rhombohedral CoNi4Si10 (R-3m), uniaxially strained by -3% along [0001] by PBE => average strain perpendicular to the loading direction 0.770 %
δ-Al3Ni2, uniaxially strained by +0.8% along [0001] by PBE => average strain perpendicular to the loading direction -0.143 %
trigonal ordered AgCl0.25I0.75 (P3m1), uniaxially strained by +2% along [11-20] by PBE+D3(BJ) => average strain perpendicular to the loading direction -0.827 %
rhombohedral MgInAlO4 (R3m), uniaxially strained by -1.2% along [0001] by PBEsol => average strain perpendicular to the loading direction 0.367 %
h-BN (P63/mmc), uniaxially strained by -3% along [1-100] by rev-vdW-DF2 => average strain perpendicular to the loading direction 0.241 %
trigonal Ca3Zn6As3BiP2 (P31m), uniaxially strained by -0.8% along [11-20] by PBE => average strain perpendicular to the loading direction 0.190 %
rhombohedral TiSn3S8 (R-3m), uniaxially strained by -1% along [1-100] by r2SCAN => average strain perpendicular to the loading direction 0.244 %
trigonal ordered Cd0.5Zn0.5S (P3m1), uniaxially strained by +0.75% along [1-100] by PBE => average strain perpendicular to the loading direction -0.233 %
rhombohedral ordered InAs0.5Sb0.5 (R3m), uniaxially strained by +2% along [1-100] by PBEsol => average strain perpendicular to the loading direction -0.592 %
tetragonal Li2SrNb2O7 (I4/mmm), uniaxially strained by +1% along [001] by PBE => average strain perpendicular to the loading direction -0.160 %
trigonal LiMg2 (P-3m1), uniaxially strained by +0.75% along [11-20] by PBEsol => average strain perpendicular to the loading direction -0.213 %
TiCrC2 (R-3m), -2.4% uniaxial strain along [0001] by PBEsol => average strain perpendicular to the loading direction 0.609 %
tetragonal CuGaBTe4 (I-4), uniaxially strained by -3% along [001] by PBE => average strain perpendicular to the loading direction 0.781 %
ZrO2 (P42/nmc), +1.2% uniaxial strain along [110] by PBEsol => average strain perpendicular to the loading direction -0.231 %
rhombohedral ordered Hf0.4Zr0.6O2 (R-3m), uniaxially strained by -2% along [0001] by PBE => average strain perpendicular to the loading direction 0.778 %
Mn2STe (R-3m), +1.2% uniaxial strain along [0001] by PBEsol => average strain perpendicular to the loading direction -0.235 %